Relaxed structures from a DFT study of interstitial O near the interface of SiO2 on the polar faces of 4H-SiC

They can include metastable forms and reference structures, such as a clean host or a free molecule. Learned potentials proposed many of the starting structures, and made any amorphous part.

A periodic cell (C91H8O64Si120), relaxed in r2SCAN:
283
Lattice="11.0972 0 0 -0.4268 11.089 0 -0.8096 0.6209 25.9901" pbc="T T T"
C 4.055 4.643 0.492
C 4.924 1.643 0.647
C 3.167 7.632 0.617
C 7.957 1.047 0.728
C 0.969 5.307 0.72
C 6.155 6.87 0.689
C 8.275 9.031 0.699
C 10.848 0.117 0.759
C 1.881 2.389 0.752
C 10.01 3.058 0.779
C 7.03 3.896 0.766
C 9.181 6.073 0.806
C 0.181 8.296 0.794
C 5.299 9.824 0.777
C 2.314 10.567 0.751
Si 3.62 2.908 1.229
Si 2.751 5.861 1.161
Si 6.593 2.182 1.339
Si 5.734 5.137 1.281
Si 7.851 7.326 1.345
Si 4.874 8.092 1.323
Si 1.893 8.825 1.334
Si 7.031 10.327 1.262
Si 1.456 0.668 1.372
Si 0.602 3.586 1.376
Si 8.735 4.324 1.381
Si -0.227 6.592 1.426
Si 9.982 9.505 1.372
Si 4.029 11.05 1.357
Si 9.63 1.371 1.488
C 2.751 5.852 3.116
C 6.595 2.16 3.226
C 3.619 2.909 3.155
C 5.729 5.12 3.184
C 7.876 7.327 3.227
C 4.879 8.08 3.207
C 1.906 8.814 3.223
C 7.035 10.32 3.183
C 4.035 11.045 3.235
C 1.469 0.677 3.252
C 9.603 1.396 3.322
C 0.619 3.618 3.254
C 8.736 4.365 3.253
C -0.22 6.581 3.28
C 10.001 9.529 3.252
Si 3.185 1.188 3.849
Si 5.311 3.397 3.833
Si 2.341 4.136 3.813
Si 7.439 5.603 3.846
Si 4.45 6.35 3.814
Si 1.498 7.081 3.843
Si 6.593 8.58 3.828
Si 6.173 0.438 3.852
Si 0.211 1.905 3.913
Si 8.3 2.642 3.881
Si 10.446 4.853 3.884
Si 9.583 7.813 3.881
Si 3.608 9.315 3.857
Si 0.621 10.035 3.873
Si 8.728 10.759 3.891
C 6.175 0.429 5.746
C 5.318 3.393 5.734
C 2.346 4.138 5.725
C 7.446 5.607 5.738
C 4.458 6.354 5.72
C 1.498 7.085 5.739
C 6.594 8.577 5.729
C 3.188 1.185 5.752
C 0.205 1.909 5.787
C 8.303 2.644 5.761
C 10.447 4.861 5.763
C 9.59 7.818 5.764
C 3.612 9.315 5.752
C 0.627 10.041 5.768
C 8.73 10.766 5.772
Si 1.487 0.681 6.397
Si 9.585 1.407 6.381
Si 6.593 2.151 6.369
Si 3.616 2.907 6.377
Si 0.644 3.641 6.376
Si 8.733 4.373 6.367
Si 5.734 5.123 6.354
Si 2.767 5.856 6.376
Si -0.211 6.59 6.367
Si 7.87 7.339 6.357
Si 4.889 8.078 6.364
Si 1.913 8.809 6.383
Si 10.017 9.543 6.394
Si 7.021 10.29 6.388
Si 4.042 11.038 6.382
C 8.74 4.373 8.245
C 5.734 5.127 8.238
C -0.203 6.598 8.244
C 7.871 7.348 8.233
C 1.487 0.685 8.286
C 9.586 1.407 8.254
C 6.594 2.146 8.25
C 3.62 2.905 8.275
C 0.651 3.643 8.255
C 2.767 5.858 8.275
C 4.894 8.078 8.26
C 1.916 8.812 8.274
C 10.021 9.55 8.279
C 7.024 10.295 8.28
C 4.043 11.038 8.279
Si 7.002 3.877 8.836
Si 9.172 6.13 8.825
Si 7.884 0.934 8.911
Si 4.894 1.676 8.921
Si 1.918 2.417 8.92
Si 10.047 3.122 8.85
Si 4.042 4.628 8.915
Si 1.062 5.361 8.911
Si 6.174 6.846 8.886
Si 3.196 7.581 8.916
Si 0.209 8.317 8.902
Si 8.307 9.062 8.901
Si 5.32 9.798 8.914
Si 2.339 10.538 8.911
Si -0.655 11.282 8.907
C 10.06 3.111 10.713
C 6.996 3.873 10.69
C 9.174 6.138 10.673
C 7.89 0.941 10.823
C 4.897 1.687 10.837
C 1.919 2.426 10.827
C 4.049 4.633 10.824
C 1.062 5.357 10.821
C 6.18 6.846 10.783
C 3.203 7.582 10.825
C 0.208 8.314 10.795
C 8.31 9.062 10.797
C 5.323 9.8 10.817
C 2.339 10.54 10.8
C -0.656 11.291 10.8
Si 8.744 4.375 11.108
Si 1.484 0.692 11.412
Si 6.62 2.188 11.444
Si 5.78 5.115 11.403
Si -0.245 6.578 11.401
Si 7.896 7.316 11.391
Si 1.91 8.813 11.431
Si 10.028 9.56 11.404
Si 7.034 10.296 11.439
Si 4.043 11.043 11.434
Si 9.599 1.442 11.458
Si 3.614 2.924 11.49
Si 0.613 3.635 11.46
Si 2.771 5.86 11.466
Si 4.916 8.07 11.46
C 8.752 4.361 12.833
C 1.492 0.692 13.27
C 5.821 5.109 13.293
C -0.269 6.554 13.295
C 7.915 7.29 13.288
C 1.911 8.812 13.323
C 10.037 9.575 13.276
C 7.037 10.296 13.329
C 4.056 11.062 13.322
C 9.598 1.467 13.444
C 6.64 2.204 13.378
C 3.598 2.944 13.449
C 0.574 3.635 13.416
C 2.786 5.868 13.376
C 4.931 8.069 13.408
Si 7.647 5.459 13.811
Si 6.193 0.46 13.949
Si 3.178 1.181 13.949
Si 8.372 2.901 13.888
Si 10.21 4.815 13.857
Si 1.436 7.077 13.942
Si 9.612 7.829 13.853
Si 3.628 9.336 13.915
Si 0.643 10.059 13.898
Si 8.744 10.789 13.942
Si 0.24 1.881 14.014
Si 5.361 3.43 13.965
Si 2.257 4.198 14.044
Si 4.542 6.316 13.965
Si 6.674 8.543 13.966
C 8.733 4.428 15.158
H 1.178 6.99 15.378
O 9.549 7.954 15.487
O 0.706 10.215 15.543
O 6.052 0.441 15.563
O 2.972 1.084 15.583
O 5.518 3.599 15.603
O 4.731 6.11 15.601
O 6.993 8.566 15.6
O 3.619 9.519 15.591
O 8.74 10.521 15.575
O 0.448 1.646 15.679
O 1.997 4.419 15.672
O 2.902 8.268 15.873
Si 8.49 9.008 16.138
Si 1.577 0.539 16.232
H 8.714 4.465 16.244
Si 5.143 4.856 16.554
Si 6.172 0.676 17.142
H 10.4 1.728 17.103
Si 2.331 4.889 17.186
O 7.436 1.663 17.348
O 3.856 4.429 17.447
O 2.232 6.477 17.482
Si 2.874 7.948 17.492
O 4.863 1.431 17.748
O 6.224 5.239 17.69
O 8.739 8.946 17.709
O 5.932 10.302 17.843
O 1.31 11.427 17.829
O 10.019 1.505 17.965
O 4.402 8.039 17.976
O 1.428 4.175 18.316
O 1.924 8.935 18.329
Si 8.592 2.1 18.387
O 8.679 3.732 18.478
O 8.947 6.457 18.706
Si 5.512 8.979 18.684
Si 8.377 7.964 18.937
O 6.76 8.01 19.023
Si 1.445 10.317 19.03
Si 4.593 2.133 19.188
Si 5.885 4.975 19.293
O 3.032 2.451 19.447
O 5.505 3.416 19.457
Si 8.71 5.028 19.457
Si 1.855 3.502 19.736
O 0.005 10.162 19.725
O 8.165 1.426 19.796
H 4.834 5.852 19.8
O 7.249 5.18 20.145
O 4.867 9.464 20.074
O 2.521 10.65 20.216
O 5.078 1.05 20.275
O 0.528 2.802 20.345
O 9.032 8.595 20.264
O 9.852 4.789 20.57
Si 4.076 10.704 20.715
O 2.359 4.596 20.858
Si 10.04 9.711 20.854
Si 8.618 1.16 21.316
Si -0.538 3.542 21.335
O 9.177 10.965 21.396
O 1.038 6.688 21.739
O 9.443 2.48 21.784
O -0.248 9.018 22.075
O 7.293 0.939 22.229
Si 1.617 5.229 22.164
O 4.485 10.647 22.279
O 0.367 4.221 22.521
Si 0.19 7.631 22.749
Si 5.592 11.515 23.101
O 9.96 6.791 23.193
O 2.523 5.498 23.481
O 5.199 1.567 23.858
O 1.147 7.913 24.032
O 8.823 4.467 24.098
O 4.105 3.707 24.221
O 9.774 2.043 24.326
O 5.068 6 24.297
O 3.933 8.194 24.261
O 6.676 8.251 24.27
O 2.376 10.123 24.327
O 8.701 10.385 24.333
O 6.151 10.656 24.335
O -0.009 11.236 24.328
O 2.602 1.598 24.368
Si 9.587 5.881 24.468
Si 3.668 5.184 24.592
Si 4.054 2.216 24.76
Si 5.317 7.52 24.811
Si 2.437 8.568 24.758
Si 7.315 9.672 24.84
Si 1.49 11.326 24.9
Si 9.629 11.632 24.887
Si 8.796 3.129 25.043
O 7.445 2.146 25.319
O -0.095 5.671 25.279
O 8.55 6.776 25.347
H 0.99 3.022 25.647
H 6.253 4.504 25.661
H -0.649 8.871 25.689
H 4.454 10.456 25.675

A periodic cell (C91H8O64Si120), relaxed in r2SCAN:
283
Lattice="11.0972 0 0 -0.4268 11.089 0 -0.8096 0.6209 25.9901" pbc="T T T"
C 4.061 4.635 0.497
C 4.932 1.633 0.634
C 3.167 7.623 0.615
C 7.961 1.04 0.726
C 0.971 5.301 0.721
C 6.156 6.862 0.692
C 8.272 9.029 0.685
C 2.317 10.558 0.749
C 10.851 0.108 0.755
C 1.885 2.38 0.75
C 10.012 3.05 0.778
C 7.032 3.888 0.77
C 9.181 6.066 0.808
C 0.18 8.286 0.794
C 5.304 9.814 0.77
Si 3.625 2.896 1.224
Si 2.753 5.852 1.163
Si 6.595 2.173 1.338
Si 5.737 5.128 1.286
Si 7.851 7.322 1.341
Si 4.875 8.084 1.322
Si 1.893 8.816 1.333
Si 7.032 10.32 1.262
Si 1.459 0.659 1.371
Si 0.605 3.577 1.375
Si 8.736 4.316 1.383
Si -0.227 6.583 1.429
Si 9.98 9.497 1.366
Si 4.033 11.041 1.35
Si 9.633 1.362 1.486
C 2.749 5.84 3.119
C 6.593 2.147 3.226
C 3.619 2.894 3.154
C 5.727 5.108 3.188
C 7.874 7.317 3.225
C 4.876 8.069 3.207
C 1.903 8.801 3.223
C 9.998 9.517 3.25
C 7.033 10.308 3.183
C 4.034 11.032 3.232
C 1.468 0.664 3.252
C 9.601 1.383 3.322
C 0.618 3.605 3.255
C 8.734 4.352 3.256
C -0.223 6.568 3.282
Si 3.184 1.174 3.849
Si 5.309 3.382 3.835
Si 2.34 4.121 3.814
Si 7.437 5.591 3.847
Si 4.447 6.337 3.817
Si 1.496 7.068 3.845
Si 6.589 8.567 3.829
Si 6.169 0.425 3.853
Si 0.209 1.891 3.913
Si 8.297 2.628 3.883
Si 10.444 4.84 3.885
Si 9.58 7.8 3.882
Si 3.605 9.303 3.857
Si 0.617 10.021 3.873
Si 8.725 10.746 3.891
C 6.168 0.411 5.748
C 5.312 3.375 5.738
C 2.342 4.119 5.729
C 7.44 5.591 5.74
C 4.452 6.338 5.723
C 1.492 7.068 5.743
C 6.588 8.56 5.731
C 3.183 1.167 5.754
C 0.2 1.891 5.789
C 8.296 2.625 5.764
C 10.442 4.844 5.765
C 9.583 7.801 5.766
C 3.606 9.298 5.754
C 0.62 10.023 5.769
C 8.723 10.748 5.774
Si 1.481 0.662 6.401
Si 9.578 1.389 6.383
Si 6.584 2.132 6.374
Si 3.612 2.887 6.383
Si 0.639 3.623 6.378
Si 8.726 4.355 6.368
Si 5.728 5.106 6.357
Si 2.761 5.838 6.379
Si -0.217 6.573 6.369
Si 7.863 7.322 6.36
Si 4.883 8.061 6.369
Si 1.906 8.792 6.388
Si 10.009 9.525 6.397
Si 7.013 10.272 6.392
Si 4.036 11.02 6.387
C 8.729 4.352 8.245
C 5.724 5.107 8.241
C -0.213 6.577 8.246
C 7.86 7.327 8.237
C 1.479 0.662 8.292
C 9.576 1.385 8.256
C 6.58 2.121 8.259
C 3.613 2.879 8.285
C 0.643 3.622 8.257
C 2.758 5.835 8.279
C 4.884 8.058 8.267
C 1.907 8.791 8.281
C 10.01 9.529 8.282
C 7.012 10.274 8.286
C 4.034 11.013 8.286
Si 10.037 3.1 8.85
Si 6.99 3.854 8.836
Si 9.161 6.109 8.826
Si 7.873 0.912 8.915
Si 4.881 1.643 8.941
Si 1.908 2.394 8.925
Si 4.032 4.602 8.919
Si 1.051 5.34 8.912
Si 6.162 6.826 8.891
Si 3.187 7.558 8.921
Si 0.198 8.296 8.906
Si 8.295 9.041 8.906
Si 5.307 9.777 8.926
Si 2.333 10.516 8.922
Si -0.665 11.26 8.911
C 10.047 3.088 10.711
C 6.981 3.846 10.686
C 9.16 6.114 10.674
C 7.876 0.917 10.826
C 1.905 2.4 10.831
C 4.035 4.6 10.829
C 1.048 5.335 10.824
C 6.163 6.824 10.791
C 3.19 7.557 10.83
C 0.194 8.29 10.799
C 8.294 9.04 10.803
C 5.307 9.773 10.835
C 2.33 10.515 10.815
C -0.669 11.267 10.804
C 4.878 1.637 10.873
Si 8.729 4.349 11.105
Si 1.472 0.666 11.418
Si 6.604 2.163 11.448
Si 5.767 5.087 11.398
Si -0.263 6.555 11.403
Si 7.881 7.292 11.394
Si 1.899 8.79 11.435
Si 10.012 9.535 11.407
Si 7.018 10.275 11.449
Si 9.584 1.418 11.457
Si 3.599 2.888 11.502
Si 0.599 3.612 11.458
Si 2.761 5.832 11.467
Si 4.897 8.049 11.477
Si 4.024 10.984 11.503
C 8.735 4.335 12.829
C 1.478 0.664 13.276
C 5.81 5.075 13.283
C -0.295 6.526 13.303
C 7.899 7.264 13.288
C 1.882 8.784 13.315
C 10.015 9.55 13.279
C 7.016 10.276 13.34
C 9.58 1.444 13.438
C 6.617 2.184 13.369
C 0.557 3.611 13.408
C 2.776 5.84 13.38
C 4.913 8.036 13.423
C 4.027 10.96 13.447
C 3.58 2.903 13.459
Si 7.633 5.433 13.807
Si 8.352 2.877 13.885
Si 10.191 4.785 13.856
Si 1.409 7.058 13.903
Si 9.59 7.809 13.87
Si 0.618 10.032 13.899
Si 8.726 10.769 13.943
Si 6.181 0.446 13.975
Si 3.165 1.133 13.978
Si 0.223 1.86 13.999
Si 5.339 3.407 13.964
Si 2.241 4.165 14.043
Si 4.548 6.282 13.952
Si 6.656 8.516 13.962
Si 3.556 9.178 14.088
C 8.716 4.406 15.153
H 1.217 7.133 15.341
O 9.526 7.949 15.505
O 0.681 10.194 15.546
O 6.148 0.599 15.592
O 2.96 1.017 15.611
O 5.471 3.613 15.602
O 4.771 6.137 15.588
O 6.979 8.538 15.587
O 8.723 10.513 15.575
O 0.431 1.638 15.661
O 1.986 4.375 15.666
O 3.335 8.808 15.709
Si 8.455 9.005 16.144
Si 1.536 0.528 16.234
H 8.697 4.447 16.238
Si 5.147 4.883 16.562
H 10.398 1.709 17.032
Si 6.293 1.113 17.095
Si 2.326 5.034 17.112
O 2.226 6.644 17.073
Si 2.958 8.092 17.141
O 7.483 2.181 17.285
O 3.836 4.568 17.456
O 5.512 9.857 17.537
O 4.899 1.708 17.665
O 6.255 5.184 17.698
O 8.649 8.965 17.72
O 1.234 11.473 17.835
O 10.001 1.505 17.893
O 4.312 7.764 17.98
O 6.411 10.92 18.007
O 2.011 9.033 18.056
O 1.442 4.45 18.334
Si 8.694 2.294 18.363
O 8.983 3.885 18.513
Si 5.382 8.71 18.71
O 9.019 6.554 18.777
Si 1.446 10.273 18.934
Si 8.335 8.009 18.973
O 6.72 7.892 19.066
Si 4.542 2.228 19.162
Si 5.921 4.998 19.316
O 2.973 2.55 19.366
Si 8.807 5.131 19.524
O 5.439 3.483 19.585
O 0.019 10.002 19.635
O 8.197 1.617 19.75
Si 1.849 3.654 19.699
H 4.922 5.934 19.815
O 4.829 9.391 20.047
O 4.994 1.028 20.13
O 7.31 5.158 20.132
O 2.495 10.578 20.153
O 0.503 2.962 20.281
O 8.911 8.702 20.3
Si 4.055 10.681 20.63
O 9.866 4.937 20.723
Si 10.035 9.743 20.812
O 2.398 4.666 20.875
Si 8.652 1.249 21.254
O 9.258 11.082 21.285
Si -0.516 3.631 21.368
O 9.474 2.548 21.788
O 1.04 6.725 21.755
O -0.291 9.043 22.057
O 7.318 0.967 22.152
Si 1.649 5.279 22.185
O 4.507 10.69 22.187
O 0.431 4.238 22.559
Si 0.169 7.666 22.747
Si 5.613 11.539 23.032
O 9.952 6.812 23.202
O 2.552 5.56 23.499
O 5.211 1.577 23.813
O 1.122 7.956 24.032
O 8.837 4.465 24.096
O 4.087 3.705 24.208
O 9.779 2.037 24.323
O 5.094 5.986 24.311
O 3.93 8.171 24.259
O 6.672 8.253 24.27
O 2.405 10.124 24.332
O 8.708 10.382 24.321
O 6.166 10.663 24.26
O 0.002 11.228 24.326
O 2.614 1.587 24.359
Si 9.589 5.885 24.468
Si 3.683 5.186 24.601
Si 4.069 2.209 24.738
Si 5.321 7.514 24.814
Si 2.437 8.564 24.755
Si 7.31 9.681 24.818
Si 1.501 11.319 24.897
Si 9.637 11.626 24.881
Si 8.802 3.125 25.041
O 7.448 2.142 25.316
O -0.092 5.677 25.279
O 8.542 6.765 25.35
H 0.992 3.012 25.645
H 6.256 4.498 25.665
H -0.649 8.858 25.689
H 4.464 10.447 25.667

A periodic cell (C91H8O64Si120), relaxed in r2SCAN:
283
Lattice="11.0972 0 0 -0.4268 11.089 0 -0.8096 0.6209 25.9901" pbc="T T T"
C 4.061 4.617 0.499
C 4.926 1.616 0.643
C 3.171 7.604 0.622
C 7.958 1.02 0.728
C 0.973 5.28 0.725
C 6.156 6.844 0.699
C 8.27 9.009 0.695
C 2.316 10.537 0.75
C 10.85 0.086 0.765
C 1.882 2.36 0.75
C 10.011 3.031 0.783
C 7.029 3.868 0.772
C 9.182 6.045 0.805
C 0.179 8.267 0.794
C 5.3 9.797 0.773
Si 3.621 2.88 1.226
Si 2.753 5.833 1.165
Si 6.591 2.154 1.34
Si 5.736 5.11 1.29
Si 7.851 7.301 1.344
Si 4.875 8.066 1.326
Si 1.892 8.796 1.333
Si 7.028 10.301 1.263
Si 1.458 0.639 1.371
Si 0.603 3.557 1.377
Si 8.734 4.297 1.382
Si -0.228 6.563 1.427
Si 9.978 9.476 1.372
Si 4.029 11.022 1.354
Si 9.63 1.342 1.489
C 2.743 5.823 3.119
C 6.585 2.13 3.227
C 3.611 2.878 3.155
C 5.72 5.091 3.189
C 7.868 7.298 3.226
C 4.87 8.053 3.209
C 1.897 8.784 3.223
C 7.025 10.292 3.183
C 4.026 11.016 3.233
C 1.461 0.647 3.252
C 9.593 1.367 3.323
C 0.611 3.587 3.255
C 8.727 4.336 3.254
C -0.229 6.55 3.28
C 9.991 9.499 3.252
Si 3.176 1.158 3.849
Si 5.3 3.366 3.834
Si 2.332 4.105 3.814
Si 7.429 5.574 3.846
Si 4.439 6.322 3.816
Si 1.488 7.051 3.843
Si 6.582 8.551 3.828
Si 6.161 0.409 3.853
Si 0.202 1.874 3.911
Si 8.289 2.612 3.88
Si 10.436 4.822 3.882
Si 9.572 7.782 3.88
Si 3.597 9.287 3.857
Si 0.61 10.005 3.871
Si 8.716 10.73 3.889
C 6.154 0.398 5.746
C 5.298 3.361 5.735
C 2.33 4.106 5.727
C 7.427 5.576 5.737
C 4.439 6.325 5.721
C 1.479 7.054 5.739
C 6.575 8.546 5.727
C 3.17 1.153 5.753
C 0.187 1.876 5.786
C 8.282 2.612 5.76
C 10.429 4.828 5.759
C 9.569 7.786 5.761
C 3.593 9.285 5.752
C 0.607 10.009 5.765
C 8.708 10.735 5.769
Si 1.467 0.647 6.396
Si 9.563 1.377 6.375
Si 6.57 2.119 6.369
Si 3.598 2.873 6.38
Si 0.625 3.608 6.372
Si 8.712 4.341 6.363
Si 5.714 5.093 6.353
Si 2.748 5.825 6.375
Si -0.232 6.556 6.361
Si 7.848 7.308 6.354
Si 4.869 8.049 6.365
Si 1.893 8.779 6.382
Si 9.994 9.511 6.387
Si 6.999 10.258 6.387
Si 4.021 11.006 6.386
C 9.557 1.376 8.246
C 8.711 4.341 8.239
C 5.705 5.096 8.236
C -0.233 6.561 8.235
C 7.839 7.316 8.229
C 1.459 0.65 8.286
C 6.561 2.111 8.252
C 3.594 2.867 8.28
C 0.625 3.61 8.251
C 2.74 5.824 8.273
C 4.867 8.05 8.263
C 1.887 8.779 8.273
C 9.989 9.516 8.268
C 6.994 10.264 8.278
C 4.014 11.002 8.287
Si 10.019 3.091 8.842
Si 6.972 3.843 8.829
Si 9.139 6.099 8.818
Si 7.854 0.902 8.904
Si 4.863 1.633 8.937
Si 1.888 2.382 8.918
Si 4.013 4.591 8.912
Si 1.033 5.329 8.903
Si 6.141 6.816 8.886
Si 3.169 7.548 8.913
Si 0.174 8.28 8.884
Si 8.273 9.029 8.896
Si 5.291 9.769 8.925
Si 2.309 10.503 8.918
Si -0.689 11.247 8.894
C 10.026 3.083 10.704
C 6.96 3.837 10.678
C 9.13 6.109 10.665
C 7.854 0.912 10.811
C 1.88 2.389 10.825
C 4.011 4.59 10.819
C 1.027 5.326 10.814
C 6.136 6.816 10.784
C 3.168 7.551 10.82
C 0.16 8.269 10.766
C 8.266 9.031 10.79
C 5.294 9.773 10.838
C 2.295 10.502 10.815
C -0.704 11.253 10.781
C 4.859 1.632 10.871
Si 8.706 4.345 11.094
Si 1.426 0.657 11.4
Si 9.558 1.413 11.439
Si 6.587 2.153 11.438
Si 5.743 5.077 11.386
Si -0.29 6.54 11.386
Si 7.848 7.289 11.39
Si 1.853 8.764 11.41
Si 9.988 9.516 11.375
Si 7.007 10.28 11.448
Si 3.574 2.88 11.496
Si 0.579 3.607 11.454
Si 2.74 5.825 11.456
Si 4.875 8.049 11.473
Si 3.997 10.979 11.489
C 8.719 4.35 12.817
C 1.356 0.663 13.248
C 10.005 9.513 13.238
C 6.637 2.216 13.349
C 5.78 5.063 13.266
C -0.333 6.5 13.286
C 7.854 7.269 13.292
C 1.772 8.709 13.273
C 7.071 10.284 13.334
C 9.538 1.448 13.413
C 0.536 3.614 13.413
C 2.755 5.836 13.364
C 4.88 8.058 13.422
C 3.704 10.863 13.398
C 3.551 2.885 13.454
Si 10.166 4.785 13.849
Si 7.602 5.432 13.797
Si 9.561 7.784 13.843
Si 3 1.143 13.945
Si 8.344 2.903 13.867
Si 4.531 6.287 13.93
Si 1.354 7.013 13.899
Si 0.575 10.01 13.877
Si 8.784 10.743 13.912
Si 0.154 1.869 13.986
Si 5.319 3.387 13.958
Si 2.225 4.173 14.05
Si 6.632 8.549 13.993
Si 3.407 9.113 14.011
Si 6.577 0.571 14.181
O 4.658 11.134 14.461
C 8.694 4.399 15.147
H 1.205 7.079 15.35
O 9.523 7.895 15.477
O 0.637 10.193 15.522
O 8.844 10.479 15.536
O 2.843 1.071 15.58
O 0.333 1.638 15.645
O 5.497 3.604 15.586
O 4.791 6.149 15.557
O 6.996 8.608 15.62
O 3.204 8.893 15.629
O 6.935 0.833 15.731
O 1.983 4.467 15.668
Si 8.522 9.002 16.134
Si 1.447 0.537 16.221
H 8.674 4.431 16.234
Si 5.188 4.893 16.518
H 10.295 1.779 16.991
Si 2.396 5.126 17.102
O 2.452 6.741 17.12
Si 3.045 8.254 17.119
Si 6.364 0.941 17.239
O 3.878 4.557 17.405
O 4.878 1.534 17.62
O 6.297 5.25 17.636
O 4.54 8.282 17.72
O 8.815 8.984 17.699
O 7.315 2.12 17.766
O 1.169 11.49 17.819
O 9.939 1.516 17.852
O 6.08 10.524 17.859
O 2.056 9.097 18.09
O 1.492 4.587 18.33
Si 8.709 2.272 18.532
O 8.987 3.872 18.644
Si 5.581 9.152 18.586
O 8.995 6.585 18.843
Si 1.461 10.338 18.95
O 6.781 8.138 18.975
Si 8.396 8.088 18.972
Si 4.527 2.25 19.056
O 2.947 2.574 19.244
Si 5.897 5.058 19.238
O 5.381 3.548 19.438
Si 8.77 5.163 19.596
Si 1.872 3.707 19.652
H 4.902 6.031 19.679
O 0.059 10.056 19.695
O 8.385 1.487 19.901
O 4.855 9.572 19.955
O 7.243 5.203 20.129
O 5.004 1.17 20.157
O 0.493 3.065 20.224
O 2.512 10.704 20.151
O 8.957 8.774 20.312
Si 4.076 10.806 20.621
O 9.806 4.974 20.82
O 2.47 4.649 20.864
Si -0.993 9.756 20.885
Si 8.774 1.224 21.424
Si -0.488 3.677 21.382
O 9.378 11.062 21.505
O 1.087 6.705 21.74
O 9.57 2.564 21.873
O -0.219 8.999 22.084
Si 1.719 5.27 22.169
O 4.547 10.751 22.172
O 7.401 0.981 22.273
O 0.499 4.242 22.553
Si 0.213 7.614 22.757
Si 5.647 11.547 23.072
O 9.985 6.773 23.201
O 2.605 5.569 23.486
O 5.239 1.572 23.861
O 8.846 4.44 24.1
O 1.15 7.89 24.055
O 4.073 3.682 24.213
O 9.785 2.01 24.344
O 5.12 5.958 24.328
O 3.947 8.149 24.267
O 6.69 8.221 24.28
O 2.399 10.088 24.328
O 8.706 10.359 24.337
O 6.151 10.619 24.283
O 0.002 11.2 24.335
O 2.625 1.551 24.357
Si 9.604 5.857 24.469
Si 3.702 5.169 24.609
Si 4.067 2.19 24.753
Si 5.335 7.489 24.823
Si 2.452 8.533 24.764
Si 7.312 9.653 24.831
Si 1.504 11.288 24.898
Si 9.64 11.597 24.895
Si 8.806 3.103 25.048
O 7.453 2.12 25.32
O -0.082 5.641 25.285
O 8.56 6.745 25.347
H 0.99 2.993 25.645
H 6.254 4.478 25.668
H -0.652 8.84 25.689
H 4.458 10.428 25.671
